When IrP3O9 (space group Cc) is calculated with DFT (r2SCAN), the net spin moment is 0.00 μB/atom.
We ran DFT (r2SCAN) on α-Y₂TiO₅ and found that its net spin moment is 0.00 μB/atom.
When CaNiMnO₄ (space group Pmc2₁, no. 26) is calculated with r2SCAN+U, the net spin moment is 0.00 μB/atom.
We ran DFT (r2SCAN) on Rb₂HfGeO₅ (space group Cmcm, no. 63) and found that its net spin moment is 0.00 μB/atom.
We ran DFT (r2SCAN) on Li₃Ca₈Co₅Si₈O₃₂ (space group P-1, no. 2) (remark: the magnetic order is undecided) and found that its net spin moment is 0.07 μB/atom.
When LaNi (space group Cmcm, no. 63) is calculated with DFT (r2SCAN), the net spin moment is 0.00 μB/atom.
We ran DFT (PBEsol) on Nb₉Sn₄C₆ (space group R-3m, no. 166) and found that its net spin moment is 0.00 μB/atom.
We ran HSE06+D3 on CsLiZnAl₂Te₅ (space group P222₁, no. 17) and found that its net spin moment is 0.00 μB/atom.
When BiNbO4 (space group Pnna) is calculated with hybrid DFT (HSE06), the net spin moment is 0.00 μB/atom.
When MgWO₄ (space group P-1, no. 2) is calculated with DFT (r2SCAN), the net spin moment is 0.00 μB/atom.
When Li4ScHf2N5 (space group P21/m) is calculated with DFT (r2SCAN), the net spin moment is 0.00 μB/atom.
We ran DFT (r2SCAN) on Cu6MnHfSb6F42 (space group P-1) (remark: the magnetic order is undecided) and found that its net spin moment is 0.02 μB/atom.
When Zr₁₀ON₁₀ (space group R3m, no. 160) is calculated with DFT (PBEsol), the net spin moment is 0.00 μB/atom.
We ran r2SCAN+U on Li₂Al₂VO₅ (space group P-1, no. 2) and found that its net spin moment is 0.00 μB/atom.
When Ir₉HgSn₈Bi₂ (space group R-3m, no. 166) is calculated with DFT (r2SCAN), the net spin moment is 0.00 μB/atom.
We ran DFT (r2SCAN) on PdO₂ (space group Pbcn, no. 60) and found that its net spin moment is 0.00 μB/atom.